{"formula": "ZrTiBr2", "sg": "P3m1", "case": "sheet, 1 layer", "xc": "PBE+D3(BJ)", "remark": "doubtful", "work function [eV]": 4.1}
{"formula": "CeLaH4", "sg": "R-3m", "xc": "LAK", "remark": "doubtful: it includes the strain energy of another functional's geometry", "formation energy [eV/atom]": -0.7}
{"formula": "HfTi6N7", "sg": "I4/mmm", "case": "substitutional sulfur on the nitrogen site (S_N) (site 3 of 4), 7.14% S", "xc": "r2SCAN", "lattice constant a [Å]": 3.016, "lattice constant c [Å]": 32.17, "mean distance from the doped site to its 6 nearest neighbours [Å]": 2.507, "change in volume per atom [%]": 5.780}
{"formula": "BaMg2", "sg": "P63/mmc", "case": "(10-10) surface, 11.2 Å film", "xc": "LDA", "work function [eV]": 2.6}